DFT results

CPb3 (Pm)
functional: r2SCAN+rVV10
electronic DOS in a window of about ±0.4 eV centered on the Fermi energy: 0.352 states/eV per atom

GaIn6Sb7 (R3m), +0.8% biaxial strain parallel to (0001)
functional: revPBE
remark: doubtful
electronic DOS in a window of about ±0.4 eV centered on the Fermi energy: 0.045 states/eV per atom

NbZrHfN3 (P3m1), (10-10) in-plane biaxial strain of +3.6%, no out-of-plane cell relaxation
functional: r2SCAN
electronic DOS in a window of about ±0.4 eV centered on the Fermi energy: 0.407 states/eV per atom

Sc2Ge2Te5 (P3m1), P3m1 atomic arrangement with 29% mixed pairs
functional: rev-vdW-DF2
electronic DOS in a window of about ±0.4 eV centered on the Fermi energy: 0.415 states/eV per atom
configurational energy (P-3m1 ordering taken as zero): 29.02 meV per atom

antiperovskite MgCCo3, AFM, alternating (111) planes
functional: LDA
electronic DOS in a window of about ±0.4 eV centered on the Fermi energy: 0.985 states/eV per atom
largest local magnetic moment (spin contribution): 0.000 μ_B

ordered Zr0.375Ti0.625Si (Pmm2), under 2 GPa
functional: WC
electronic DOS in a window of about ±0.4 eV centered on the Fermi energy: 0.584 states/eV per atom

filled skutterudite Ru4LaAs12 (Im-3)
functional: PBE
remark: doubtful
electronic DOS in a window of about ±0.4 eV centered on the Fermi energy: 0.271 states/eV per atom

W5N6 (P6_3/mcm), using the Ta5N6 cell parameters
functional: PBE
electronic DOS in a window of about ±0.4 eV centered on the Fermi energy: 0.452 states/eV per atom

ordered Ge0.5Si4.5C (Pm), uniaxial strain ε = +2% along [100]
functional: PBEsol
electronic DOS in a window of about ±0.4 eV centered on the Fermi energy: 0.112 states/eV per atom
E(ε) − E(0): 2.733 meV per atom
uniaxial stress σ (positive in tension): 2.917 GPa

AlB5P6 (P-62m)
functional: PBE+D3(BJ)
remark: doubtful
electronic DOS in a window of about ±0.4 eV centered on the Fermi energy: 0.061 states/eV per atom

TaMoN2 (P-6), +2% uniaxial strain along [11-20]
functional: PBE
electronic DOS in a window of about ±0.4 eV centered on the Fermi energy: 0.468 states/eV per atom
E(ε) − E(0): 3.947 meV per atom
uniaxial stress σ (positive in tension): 5.686 GPa

ordered VW0.5Mo0.5Te4 (Pmm2), +0.75% biaxial strain parallel to (010)
functional: PBEsol
remark: doubtful
electronic DOS in a window of about ±0.4 eV centered on the Fermi energy: 0.530 states/eV per atom